According to r2SCAN+rVV10 with HSE06 band edges, Nb on Hf's site in 1T-HfS2 in P-3m1 (in the growth that favours it most) has a ΔH_f (E_F = E_VBM + E_g/2) of 0.74 eV.